Calculated properties

| compound | symmetry | system | functional | result |
|---|---|---|---|---|
| KNa3MgCr3O12 | C2/c, #15 | no spin | DFT (r2SCAN) | enthalpy of formation -2.12 eV per atom |
| NH4CdCl3 | Pnma, #62 | - | r2SCAN+rVV10 | enthalpy of formation -0.95 eV per atom |
| stannite Cu2CdSiTe4 | I-42m, #121 | temperature: 600, doping: 20 | DFT (r2SCAN) | calculated bandgap used in the calculation (negative if the bands overlap) 0.77 eV |
| LuAgCdIn | F-43m, #216 | - | DFT (r2SCAN) | total magnetic moment per atom 0.00 μB/atom |
| LaCuH6 | R-3m, #166 | - | DFT (r2SCAN) | mean atomic volume 9.3 Å^3/atom |
| Na13Mg4(CO3)8Cl5 | F23, #196 | - | DFT (r2SCAN) | total magnetic moment per atom 0.00 μB/atom |
| ThPtAu | I4/mmm, #139 | - | DFT (r2SCAN) | total magnetic moment per atom 0.00 μB/atom |
| MgPuO4 | Cmmm, #65 | - | DFT (r2SCAN) | crystallographic density D_x 7.50 g/cm³; energy above the convex hull of competing phases 11 meV per atom; E_coh 5.49 eV per atom |